| compound | system | theory | remark | result |
|---|---|---|---|---|
| clean (101) surface of anatase TiO2 | ligand transfer O* + CCl4 → O-CCl3* + Cl*, which hands Cl to a top Ti atom (originally bonded to 5 O), surface area of 1.55 nm² per cell | RPBE//r²SCAN+rVV10 | not checked against measurements; the saddle may be that of another motion | activation barrier relative to the adsorbed state 1.29 eV; ΔETS (relative to the separated reactants) 1.67 eV; activation energy of the reverse reaction 1.79 eV; overall activation barrier (maximum energy increase from any state to a subsequent one) 1.67 eV |
| ZrO2(001) (monoclinic, hydroxylated, bridging OH at 7.5 nm⁻²) | Hf atom (in C6H18HfN3; bonded to 3 N, and to 3 O of the surface) of the adsorbed product of the step O-H* + Hf(NMe2)4 → O-Hf(NMe2)3* + HNMe2, coverage 0.93 × 10¹⁴ cm⁻² | HSE06 ΔSCF on r²SCAN+rVV10 geometries | its lab check passed, but had no case like this; its calibration, in a metal, may not carry over; the product may have lower forms; less sure for a transition metal in a compound | Hf 4f7/2 binding energy (referenced to the vacuum level of the adsorbate-free surface, calibrated to one measured line) 20.41 eV |
| TS1 for Si–O cleavage by HF in the SiO2 cluster model Si(OH)F2-OSiH3 in aqueous solution | 2 further explicit waters, etchant at 1 mol/L, associative path; at this point: Si-F forms and H transfer | B3LYP-D4/C-PCM | - | distance between the central Si and the leaving O 1.613 angstrom; magnitude of the imaginary wavenumber 229 cm-1; silicon–fluorine separation along the forming bond 2.244 angstrom; entering group–reaction centre–leaving group angle 83 degrees |
| wurtzite GaN co-doped with Zn (16.7% of cation sites) and Zr (16.7% of cation sites) | (0001) thin film, in-plane biaxial strain +2%, one Ga32Zn8Zr8N48 quasirandom supercell, homogeneous ferroelectric switching along the path through the planar h-BN-like configuration | LDA | not checked against measurements | energy barrier to polarisation reversal, ΔEb 271.8 meV per formula unit; E_reversed − E_initial (dopants fixed in place) -3.7 meV per formula unit; ferroelectric polarization Ps along c, half of the total reversal 2P_s 112.9 μC cm⁻² |
| adsorbate-free Pt(111) | reaction CoCp(CO)2 → Co(C5H5)(CO)* + CO* (dissociative adsorption), A = 1.07 nm² per surface cell | r²SCAN+rVV10 | its electronic state is in doubt | zero-point energy correction to the adsorption energy before reaction 0.00 eV |
| a shorted capacitor of polar (Pca21) Hf0.5Zr0.5O2 (111) between Ir(111) electrodes | 6 cation planes thick, ordered alloy, fcc Ir strained to fit the film, abrupt single-domain model, polarization counted from cubic fluorite, with 1/2 O removed for each outermost cation at its top interface, polarized away from the top interface | r²SCAN+rVV10 | not checked against measurements | Pz(mid-film structure) − Pz(cubic fluorite) at zero field 34.4 μC cm⁻²; D-field in the middle of the film 35.3 μC cm⁻²; out-of-plane lattice strain in the center of the film relative to bulk under the same in-plane strain -0.1 %; mean bulk cation–anion polar displacement along the out-of-plane direction 0.17 angstrom |
| N DB with two Ga back bonds and one Al back bond near the Si3N4/Al0.25Ga0.75N interfaces on the polar faces | 0.9 Å into the Al0.25Ga0.75N from interface 2, the N face, (000-1), of Al0.25Ga0.75N against Si3N4, total charge 0, reaction: N-H + H′2 → N-H′ + HH′ | r²SCAN + harmonic transition-state theory | one path at one site in one model; only H's modes are counted; no tunnelling; not checked against measurements | hydrogen-to-deuterium isotope effect on the forward reaction rate at 125 °C 3.5; hydrogen-to-deuterium isotope effect on the forward reaction rate at 400 °C 2.8; hydrogen-to-deuterium isotope effect on the backward reaction rate at 125 °C 3.5; hydrogen-to-deuterium isotope effect on the backward reaction rate at 400 °C 2.8 |
| amorphous In2O3 | In atom (bonded to 6 O; 2.99 Å from the defect) at interstitial H (charge +1; as a hydroxyl; nearest metals In at 2.5 Å, In at 2.6 Å, In at 2.7 Å, In at 2.8 Å and In at 3.0 Å) | r2SCAN | such values missed their lab check, which had only other elements; a learned potential made the glass | ¹¹⁵In quadrupolar coupling constant C_Q -235 MHz; quadrupole asymmetry parameter η 0.52 |
| aqueous [Co(C2H4NO2)2(H2O)2]⁺ | octahedral, singlet, ligand bound by 2 amine N and 2 carboxyl O; ligand, in any protonation state: glycinate | B3LYP-D4/C-PCM with no outer waters | - | O–H distance for the bond involving the most positive hydrogen atom 0.973 angstrom; zero point energy EZP 515.6 kJ/mol; number of atoms coordinated to Co 6 |
| a-Ga-Zn-O (cation ratio Ga:Zn = 1:2) | H atom (of a hydroxyl; nearest O at 1.002 and 1.60 Å; its O has Ga at 1.85 Å (which has 4 O), Zn at 2.00 Å (4 O), Zn at 2.32 Å (5 O)) at interstitial H (charge +1; as a hydroxyl; nearest metals Zn at 2.2 Å, Ga at 2.5 Å, Zn at 2.5 Å, Zn at 2.9 Å and Ga at 3.0 Å) | r2SCAN | such values missed their lab check, which had only other elements; a learned potential made the glass | electric quadrupole coupling constant C_Q of the ²H nucleus 0.187 MHz; quadrupole asymmetry parameter η 0.08 |
| α-cristobalite SiO2(101) with 4.9 single silanols per nm² | N atom (in C6H17N3Zr; bonded to 2 C and Zr; accepting an H bond from O) of the adsorbed product of the step O-Zr(NMe2)3* + O → O-Zr(NMe2)2(NMeCH2)* + OH (earlier: Zr(NMe2)4 binds at O-H and loses NMe2 as HNMe2), coverage 0.61 per nm² | PBEsol ΔSCF on r²SCAN+rVV10 geometries | not checked against measurements; the product may have lower forms | change in N 1s binding energy from that of N bonded to 2 C and Zr in tetrakis(dimethylamino)zirconium vapour 0.76 eV |
| Pca2₁ HfO2:N (3.12% anion-site substitution, 1.56% of O sites vacant for charge compensation) | (111) film, in-plane strain -2% (biaxial), Hf32O61N2 cell, uniform P → −P path via the tetragonal structure | r²SCAN+rVV10 | this method missed its lab check; the tetragonal structure is distorted; real films switch at far lower fields | intrinsic switching field from the maximum slope of the energy path, forward 14.3 MV/cm; theoretical intrinsic coercivity from the steepest slope of the polarization-reversal path, backward 9.3 MV/cm |